Simulation summary

| Formula | Symmetry | Case | Theory | Remark | Result |
|---|---|---|---|---|---|
| orthorhombic H₁₀Mg₃Rb₄ | No. 64 | Ba_Rb center, 8f site, fractional coordinates 0, 0.04, 0.36 | r2SCAN with HSE06 band edges | further charges may be stable | unpaired electron count at charge +1 0.00; unpaired electron count at charge 0 1 |
| Sr3B2S6 | C2/c | interstitial H | r2SCAN with HSE06 band edges | - | (+/-) defect level above the top of the valence band 1.43 eV; (+/-) defect level below the bottom of the conduction band 1.87 eV |